Crystal & Space group & System & Functional & Remark & Result \\
\hline
Ga2Te3 & Cc & - & r2SCAN+rVV10 and r2SCAN & - & elastic constant (C11) 62.5 GPa; elastic constant (C12) 18.6 GPa; elastic constant (C13) 13.6 GPa; elastic constant (C22) 53.1 GPa; elastic constant (C23) 12.1 GPa; elastic constant (C33) 76.2 GPa \\
Pr2TiO5 & Pnma & - & r²SCAN & - & rms displacement along one axis at 298 K (Pr) 0.068 Å; rms displacement along one axis at 298 K (Ti) 0.067 Å; rms displacement along one axis at 298 K (O) 0.084 Å \\
Lu2ZrO5 & Cmcm & n-type conduction & HSE06+SOC & - & highest power factor over relaxation time (with a coefficient of at least 100 microvolt per K, 300 K) 2.9 ×10¹⁰ W/(m K² s); highest power factor over relaxation time (with a coefficient of at least 100 microvolt per K, 600 K) 8.1 ×10¹⁰ W/(m K² s); highest power factor over relaxation time (with a coefficient of at least 100 microvolt per K, 900 K) 20 ×10¹⁰ W/(m K² s) \\
La3MgAlS7 & P63 & - & r²SCAN & signs depend on the cell's orientation & Pockels coefficient (r13) -1.90 pm/V; Pockels coefficient (r33) 1.26 pm/V; Pockels coefficient (r51) -0.20 pm/V; Pockels coefficient (r41) -0.08 pm/V \\